Calculated properties

adsorbate-free Ta (110) facet, C atom (bonded to 2 H, O and C) of intact adsorbed EtOH, coverage 0.81 per nm²
functional: r²SCAN ΔSCF on r²SCAN+rVV10 geometries
remark: not checked against measurements; at best metastable, as a reacted form is lower
core-level C 1s binding-energy shift (relative to C bonded to 2 H, O and C in gaseous EtOH, after adding the adsorbate-free surface's work function): -0.86 eV
initial-state part of the C 1s shift (relative to C bonded to 2 H, O and C in gaseous EtOH, after adding the adsorbate-free surface's work function): 2.09 eV
final-state (screening) part of the C 1s shift (relative to C bonded to 2 H, O and C in gaseous EtOH, after adding the adsorbate-free surface's work function): -2.95 eV

amorphous indium-gallium oxide (1:1 In:Ga), O vacancy holding one H (charge 0; as H on metal; the missing O was bonded to 3 In and 1 Ga; nearest metals Ga at 1.7 Å, In at 2.2 Å, In at 2.7 Å, In at 2.8 Å and Ga at 3.5 Å)
functional: HSE
remark: not checked against measurements; a learned potential made the glass
energy above the average of the two neighbouring charge states (positive values indicate a form that is never stable): 1.78 eV

a bilayer of WSSe (S-W-Se from the bottom) on WSSe (Se-W-S from the bottom) sliding from AbA BcB to AbA CaC stacking, under a vertical pressure of 8 GPa, sites lettered from the bottom, anions in capitals
functional: DFT-LDA
remark: the same calculation in r2SCAN+rVV10 missed its lab check
shear soliton width (Frenkel-Kontorova model): 2.02 nm

gaseous OsO3F, name: fluorotrioxoosmium
functional: binary-encounter-Bethe (BEB) theory on G0W0 levels//ωB97X-D3(BJ)
remark: not checked against measurements
maximum total ionisation cross section by electron impact: 9.98 Å²
electron ionization (EI) cross-section peak energy: 100 eV

gaseous SnMe2(NMe2), name: (dimethylamido)dimethyltin
functional: binary-encounter-Bethe (BEB) theory on G0W0 levels//ωB97X-D3(BJ)
remark: not checked against measurements
Maxwellian-averaged ionization rate coefficient at an electron temperature of 2 eV: 1.1e-15 m³/s
Maxwellian-averaged ionization rate coefficient at an electron temperature of 3 eV: 6.4e-15 m³/s
Maxwellian-averaged ionization rate coefficient at an electron temperature of 5 eV: 3.4e-14 m³/s
Maxwellian-averaged ionization rate coefficient at an electron temperature of 10 eV: 1.6e-13 m³/s

La–Sc co-doped polar o-phase ZrO2 (Pca2_1) with La on 6.25% and Sc on 6.25% of cation sites, compensated by vacancies on 3.12% of O sites, stress-free, one quasi-random Zr28La2Sc2O62 cell, uniform polarization reversal through the tetragonal structure
functional: r²SCAN+rVV10
remark: not checked against measurements; a more distorted form of the stress-free polar phase is lower; the tetragonal structure is distorted; the reversed state isn't stable
activation energy to reach the tetragonal phase: 24.1 meV per formula unit

SiH2SiH(a) → SiH2(a) + SiH(a), CoSi2(110), Co/Si termination
functional: rev-vdW-DF2
remark: not checked against measurements
reaction energy with each species adsorbed separately: 0.08 eV

MgO (magnesium oxide), Re substitutional on Mg, charge +2, spin 3/2, about Oh symmetry, nucleus: Re with 6 O at 2.04 Å, part of the defect and with the most spin
functional: DD-PBE0 on HSE06 geometries
Voronoi atomic spin population ρ: 2.284 electrons

Zr-substituted tetragonal MoSi2(110) (one Mo site, 2.3 Å below the Mo/Si-terminated surface)
functional: rev-vdW-DF2
remark: this method missed its lab check on pure metals
energy to replace one molybdenum atom with zirconium using the elemental solids as reservoirs: 0.74 eV
segregation energy E_seg with respect to the same type of site at a depth of 4.6 Å (negative if this site is favoured): -0.16 eV

a-SiO2 (4.1 OH/nm²), band of the Si-O stretch of O bonded to Hf and Si (mixed with the antisymmetric Hf-O stretch of O bonded to Hf and Si; the lower in wavenumber of 2 such; one mode per cell) at the reacting site before the step (O)2HfCl2* + H2O → (O)2HfCl(OH)* + HCl (earlier: HfCl4 binds at O-H and loses Cl as HCl, then the grafted group loses Cl as HCl to another O-H), 1.5 nm² cell
functional: GGA-PBEsol
remark: such values missed their lab check in r2SCAN+rVV10; one small patch, and a learned potential made the glass
ω_harm: 994 1/cm

bixbyite yttrium oxide, Al substitutional on Y complexed with an O vacancy, charge +1, spin 1/2, on the Y site with 6 O at a mean 2.28 Å, about C1 symmetry, nucleus: O with 1 Al at 1.87 Å and 3 Y at 2.37 to 2.53 Å, 2.37 Å from the atom with the most spin
functional: HSE
¹⁷O isotropic hyperfine coupling constant: -14.7 MHz
A_dip(¹⁷O) (A∥ = A_iso + 2A_dip): -2.20 MHz
¹⁷O NQCC: -2.61 MHz
asymmetry parameter of the electric-field-gradient (EFG) tensor: 0.16
Voronoi atomic spin population ρ: 0.040 electrons
s contribution to the site's PAW-sphere spin magnetisation: 0.002 electrons

the gas-phase silylation MoCl5 + Si2Cl6 → Mo(SiCl3)Cl4 + SiCl4
functional: r²SCAN-D4//ωB97X-D3(BJ)
remark: not checked against measurements; an atom bridges the metal and another atom in the product
ΔrH(298 K): -27.1 kJ mol⁻¹

amorphous SiO2 with an amorphous ZrO2 overlayer, O atom (bonded to 2 Si at 1.71 to 1.76 Å and 1 Zr at 2.17 Å; 1.5 Å from the defect's centre; 0.7 Å into the amorphous SiO2 from the interface) at an O vacancy (charge +2; 0.3 Å into the amorphous ZrO2 from the interface) in a stack
functional: PBEsol ΔSCF on HSE06 geometries
remark: atoms' shifts narrowly missed their lab check; one small model of the interface; includes a wider rearrangement of the stack; atoms move off their sites
O 1s BE shift vs. the same atom without the defect: 3.17 eV
ΔEB^initial(O 1s) vs. the same atom without the defect: 2.86 eV
final-state relaxation contribution to the O 1s BE shift vs. the same atom with no defect: 0.31 eV

the reaction SiH2I2* → SiH2I* + I* on Si-terminated TaSi2(10-12) precovered with 3.9 N(CH3)2 per nm², 1.53 nm² cell
functional: optB88-vdW//rev-vdW-DF2
remark: the same calculation in rev-vdW-DF2 missed its lab check on clean surfaces' barriers; an adsorbed state may be short-lived; it may split as it lands; the layer rearranges into a higher form than its reference, and a lower one may exist; only an estimate, as no saddle converged
forward activation barrier from the adsorbed reactant: 0.90 eV

amorphous InGaZnO4, Zn atom (bonded to 4 O; 3.78 Å from the defect) at interstitial H (charge +1; as a hydroxyl; nearest metals Zn at 2.6 Å, In at 2.6 Å, Ga at 2.6 Å, In at 2.7 Å and Zn at 2.8 Å)
functional: r²SCAN
remark: not checked against measurements; a learned potential made the glass; includes a lasting rearrangement of the glass; without the cell's charged background, about 0.2 eV higher per unit of positive charge; with the core hole its sign may differ
initial-state Zn 1s core-level binding energy shift relative to the Zn average in the defect-free film: -0.41 eV
Zn 1s BE shift (initial state only, same atom, defective minus pristine): -0.35 eV

GaP (gallium phosphide) in #216, interstitial Ni at the Ga-core 90° Lomer dislocation, Burgers vector 1/2⟨110⟩, line along ⟨110⟩, glide plane (001), core structure: 5/7 ring, one defect per 15.4 Å of line
functional: dielectric-dependent r²SCAN hybrid on r²SCAN geometries
remark: the same calculation in r2SCAN missed its lab check in Si; includes the potential of a charged line, which depends on the cell; the crystal between the cell's cores is strongly sheared
defect–dislocation interaction energy at EF = Eg/2 above the VBM, attraction counted as positive, charge +1 at the core and 0 in bulk: 0.50 eV

interstitial O near the GeO2/Ge(001) interface, 5.2 Å into the amorphous GeO2 from interface 1, bonded to 1 Ge + 1 O at charge 0, bonded to 2 Ge at charge -2, Fermi level at the VBM of Ge, against O2 molecules
functional: r²SCAN
remark: one site in one model; not checked against measurements
formation energy for a defect charge of 0: 0.87 eV

Cl elimination from adsorbed NbCl5 to adsorbed NbCl4 on Si-terminated NbSi2(10-12) already carrying 7.8 Cl/nm², 1.53 nm² cell
functional: r²SCAN+rVV10//rev-vdW-DF2
remark: the same calculation in rev-vdW-DF2 missed its lab check on clean surfaces' barriers; the surface itself rearranges; the layer has a lower arrangement that the search missed; the saddle has no imaginary mode on a rigid slab; the layer rearranges into a higher form than its reference, and a lower one may exist
forward activation barrier from the adsorbed reactant: 2.51 eV

loss of CH3 from adsorbed Al(CH3)3, giving Al(CH3)2* and CH3*, on Al-terminated Al3Ta(110) already carrying 8.6 CH3O per nm², 1.4 nm² cell
functional: harmonic transition-state theory on RPBE//rev-vdW-DF2
remark: an adsorbed state may be short-lived; the layer has a lower arrangement that the search missed; the saddle has no imaginary mode on a rigid slab; the surface itself rearranges; the layer rearranges into a higher form than its reference, and a lower one may exist; getting through the layer probably has a higher barrier; the reactant is unbound in this method, so this means little
200 °C forward rate constant, log10(k/s⁻¹): -31.7
300 °C forward rate constant, log10(k/s⁻¹): -24.7
400 °C forward rate constant, log10(k/s⁻¹): -19.9

Ge(100)-2×1 with the dangling bond of every dimer atom saturated by one H, etch step (*Ge)2(*GeH)Ge• + Cl2(g) → (*Ge)2(*GeH)GeCl + Cl(g) (the dangling bond taking Cl from Cl2), 1.28 nm² cell
functional: HSE06-D3(BJ)//r²SCAN+rVV10
remark: its k-points omit Γ, so the gap may be too wide
computed thin-slab bandgap (before the etch step, surface states included): 1.09 eV
slab valence band maximum (VBM) including surface states, relative to vacuum, before reaction: -5.11 eV
E_LUMO (slab, before reaction, vs. vacuum): -4.02 eV

diamond (carbon), native C interstitial complexed with a native C interstitial, charge -1, C1 symmetry, further mode above the host's phonon bands: the highest of 3, largest on a C with 4 C as neighbours
functional: r²SCAN
harmonic vibrational wavenumber: 1485 1/cm

the reaction chd* → cyclo[CH2CHCHCHCHCH]* + H* on Ru(0001) precovered with 11.8 F per nm², 1.02 nm² cell, chd: 1,3-cyclohexadiene
functional: r²SCAN+rVV10//rev-vdW-DF2
remark: the same calculation in rev-vdW-DF2 missed its lab check on clean surfaces' barriers; the barrier may be too low, as DFT didn't follow the whole path; any barrier to entering the layer is left out
Ea,app (from the gas-phase reactant): -0.56 eV

the gas-phase dissociative electron attachment e⁻ + Co(CF3)(CO)4 → Co(CF3)(CO)3⁻ + CO
functional: ωB97M-V//ωB97X-D3(BJ)
remark: not checked against measurements; the double hybrid and the other functionals disagree
thermochemical threshold at 0 K: -0.97 eV

hydroxylated m-HfO2 (001) with bridging OH at 7.6 per nm², recoil ejection of O from the surface, kick along the outward normal to the O atom, which has 2 O-Hf bonds to the surface and lies 0.78 Å below the highest atom, 1.06 nm² cell at 0 K
functional: r²SCAN molecular dynamics
remark: not checked against measurements; from the kinematics of one elastic head-on hit from behind, so not a sputtering threshold
minimum incident He ion energy to reach the recoil threshold: 17.5 eV
minimum incident Ne ion energy to reach the recoil threshold: 11.3 eV
minimum incident Ar ion energy to reach the recoil threshold: 13.7 eV
minimum incident Kr ion energy to reach the recoil threshold: 20.8 eV
minimum incident Xe ion energy to reach the recoil threshold: 28.9 eV
electron energy at which the maximum energy transfer T_max equals the threshold recoil energy: 76.0 keV

IrAl in Pm-3m, I migration by the interstitial mechanism
functional: r²SCAN+rVV10 + harmonic transition-state theory on rescaled r²SCAN geometries and vibrations
remark: not checked against measurements; the real crystal is probably full of vacancies, unlike this ideal one; the small cell strains the interstitial, raising its energy; the small cell strains the saddle, raising its energy; most of the impurity would be trapped at vacancies, so a measured diffusivity would be lower
base-10 logarithm of the diffusivity D (m²/s) at 100 °C: -23.9
base-10 logarithm of the diffusivity D (m²/s) at 400 °C: -16.3
base-10 logarithm of the diffusivity D (m²/s) at 800 °C: -12.8
activation energy for diffusion from the Arrhenius slope at 400 °C: 1.26 eV
common logarithm of the diffusion frequency factor D₀ in m²/s at 400 °C: -6.9

NH-terminated TiN(111) (1 ML of NH on the sites of the next N layer), I atom (bonded to Hf; accepting an H bond from N; one of 4 alike) of intact adsorbed HfI4, coverage 1.08 per nm²
functional: RPBE ΔSCF on r²SCAN+rVV10 geometries
remark: its lab check passed, but had no case like this; an idealized termination
BE(I 3d5/2) relative to the Fermi edge with single-line experimental calibration: 618.65 eV

the gas-phase protolysis B(CH3)3 + CH3OH → B(CH3)2(OCH3) + CH4
functional: ωB97X-D3(BJ)
S(products) − S(reactants) at 298 K and 1 bar: -26.2 J/(mol K)
change in zero-point energy on reaction: 2.3 kJ mol⁻¹

4H-silicon carbide in #186, native C interstitial complexed with a native C interstitial, 4H polytype, charge +1, Cs symmetry, local vibrational mode: the highest of 4, shared by the defect's C and C
functional: r²SCAN
KE(C)/KE(mode) for one of the defect's two C atoms: 0.64
fraction of the mode's kinetic energy on the other of the two defect C atoms: 0.24
squared amplitude of the mode's normalized mass-weighted eigenvector on one C atom 1.39 Å from the defect's C: 0.11
inclination to the c axis of the motion of one atom of the defect's carbon pair: 37 °

[Au(C3H3N2)2]⁻ in aqueous solution, linear, singlet, ligand bound by 2 ring N; ligand, in any protonation state: pyrazole
functional: B3LYP-D4/C-PCM with no outer waters
largest harmonic wavenumber: 3255 1/cm

gaseous Rh(PH3), name: (phosphine)rhodium
functional: binary-encounter-Bethe (BEB) theory on G0W0 levels//ωB97X-D3(BJ)
remark: not checked against measurements
Maxwellian-averaged ionization rate coefficient at an electron temperature of 2 eV: 1.6e-15 m³/s
Maxwellian-averaged ionization rate coefficient at an electron temperature of 3 eV: 8.2e-15 m³/s
Maxwellian-averaged ionization rate coefficient at an electron temperature of 5 eV: 3.5e-14 m³/s
Maxwellian-averaged ionization rate coefficient at an electron temperature of 10 eV: 1.3e-13 m³/s

TiCp adsorbed on Si/Ti-terminated Ti5Si3(0001)
functional: rev-vdW-DF2
remark: this method missed its lab check
formation energy w.r.t. Ti(s) + CH4(g) + H2(g): 3.22 eV

surface-bound AlCl2 on aluminum-terminated Ni2Al3(10-11)
functional: rev-vdW-DF2
shortest Al(adsorbate)–Al(surface) bond length: 2.62 Å
d(Cl_ads–Al_surf), shortest: 2.37 Å
largest Al-Cl bond length inside the adsorbate: 2.39 Å